DFT results

compound  space group  system  functional  remark  result
trigonal RbMgBiCl6  #149  at 1.5 GPa  r²SCAN  -  onset of strong absorption (10 per μm) 4.549 eV; reflectance at 589 nm 9.788 %; refractive index at 589 nm 1.911; extinction coefficient at 589 nm 0.000; refractive index at 193 nm 1.246; extinction coefficient at 193 nm 1.226
tetragonal Ba2CuCd4Al3  #115  -  r²SCAN  -  formation energy -0.2 eV per atom
trigonal Ti2SnPtS8  #156  -2.4% biaxial strain in the (0001) plane  evGW0@r²SCAN  -  calculated smallest direct gap 1.652 eV
triclinic C26H12Se8  #2  -  r²SCAN+D3(BJ)  -  lowest optical phonon at the zone centre (negative if imaginary) 23.64 cm⁻¹
tetragonal KNaTlPO4  #82  -  r²SCAN  -  formation energy -2.1 eV per atom
Ti7Cr  I4/mmm  -  MACE-MPA-0 (machine-learned potential)  without LO-TO splitting  highest zone-center phonon 203 cm⁻¹
orthorhombic Ta2RuPt  #65  +1.6% uniaxial strain along [001]  r²SCAN  -  volume 16 Å³ per atom
monoclinic InAl5As5Sb  #8  -  GGA-PBEsol  -  hole mass (harmonic mean over directions) 0.193 m_e
monoclinic RuO4  #15  +1% biaxial strain in the (001) plane  GW (G0W0 from PBEsol)  -  calculated band gap 4.8 eV
orthorhombic Pb4S3Te  #65  -  r²SCAN  -  calculated smallest direct gap 0.495 eV
orthorhombic NbGe  #71  -  GGA-PBEsol  -  volume 17 Å³ per atom
tetragonal Sc2AgGa2  #127  -  r²SCAN  -  formation energy -0.6 eV per atom